When tetragonal Ca₂Ir₄InSi₃ (space group #115) is calculated with GGA-PBEsol, the density of states within about 0.2 eV of the Fermi level is 0.401 states/eV per atom, the shear modulus (Hill average) is 49.17 GPa, the Young's modulus (Hill average) is 133.5 GPa, the elastic constant C11 is 209.6 GPa, the elastic constant C12 is 125.1 GPa and the elastic constant C13 is 126.6 GPa.

We ran HSE on CdZn2BiSb (space group P-3m1) and found that its density of states within about 0.2 eV of the Fermi level is 0.227 states/eV per atom.